Calculated properties

With ωB97M-V/SMD//B3LYP-D4, we obtain for the intermediate in the aqueous cleavage of the Si-C bond of SiF3-C6H5 (a cluster model of a low-k film, as made or after a plasma) by acid hydrolysis with H3O⁺ (3 further explicit waters, etchant at 1 mol/L, associative path; at this point: adduct) a Wiberg index of the scissile Si–C bond to the leaving group of 0.74, a partial charge on the central Si from IAO population analysis of 1.95 e, an IAO atomic charge on the departing C atom of -0.45 e and a Wiberg bond index (WBI) for the new Si-O bond of 0.34.

Calculations on the intermediate in the aqueous cleavage of the Si-C bond of Si(OH)F2-CH3 (a cluster model of a low-k organosilicate) by H3PO4 (3 further explicit waters, etchant at 1 mol/L, associative path; at this point: adduct) with ωB97M-V/SMD//B3LYP-D4 yield a Wiberg index of the scissile Si–C bond to the leaving group of 0.80, a partial charge on the central Si from IAO population analysis of 1.88 e and an IAO atomic charge on the departing C atom of -0.93 e.

Calculations on the second transition state in the aqueous cleavage of the Si-C bond of SiF3-C2H5 (a cluster model of a low-k film, as made or after a plasma) by HF2⁻ (3 further explicit waters, etchant at 1 mol/L, associative path; at this point: Si-F forms and H transfer) with ωB97M-V/SMD//B3LYP-D4 yield a Wiberg index of the scissile Si–C bond to the leaving group of 0.72, a partial charge on the central Si from IAO population analysis of 1.91 e, an IAO atomic charge on the departing C atom of -0.74 e and a Wiberg bond order of the Si–F bond being formed of 0.22.

Calculations on the first transition state in the aqueous oxidation of the Si-C bond of Si(OH)F2-CH3 (a cluster model of a low-k organosilicate) by H2SO5 (3 further explicit waters, etchant at 1 mol/L, its parts already together, multistep oxidation; at this point: Si-O forms and 2 H transfers) with ωB97M-V/SMD//B3LYP-D4 yield a Wiberg index of the scissile Si–C bond to the leaving group of 0.82, a partial charge on the central Si from IAO population analysis of 1.91 e, an IAO atomic charge on the departing C atom of -0.94 e and a Wiberg bond order of the Si–O bond being formed of 0.27.

With ωB97M-V/SMD//B3LYP-D4, we obtain for the intermediate in the aqueous cleavage of the Si-C bond of Si(OH)F2-CH2SiH3 (a cluster model of SiC or SiCO) by HF with H3O⁺ (3 further explicit waters, etchant at 1 mol/L, its parts already together, associative path; at this point: adduct) a Wiberg index of the scissile Si–C bond to the leaving group of 0.76, a partial charge on the central Si from IAO population analysis of 1.93 e and an IAO atomic charge on the departing C atom of -1.13 e.

Calculations on SiF3-C(SiH3)3(aq) (reactant, before attack at the bond written as a dash) with ωB97M-V/SMD//B3LYP-D4 yield a Wiberg index of the scissile Si–C bond to the leaving group of 0.81, a partial charge on the central Si from IAO population analysis of 2.01 e, an IAO atomic charge on the departing C atom of -1.49 e, a highest occupied molecular orbital (HOMO) energy of -11.142 eV and a LUMO energy (may be a diffuse state) of 0.805 eV.

Calculations on the first transition state in the aqueous oxidation of the Si-C bond of Si(OH)2F-CH3 (a cluster model of a low-k organosilicate) by H2O2 (3 further explicit waters, etchant at 1 mol/L, multistep oxidation; at this point: Si-O forms and H transfer) with ωB97M-V/SMD//B3LYP-D4 yield a Wiberg index of the scissile Si–C bond to the leaving group of 0.78, a partial charge on the central Si from IAO population analysis of 1.83 e, an IAO atomic charge on the departing C atom of -0.93 e and a Wiberg bond order of the Si–O bond being formed of 0.36.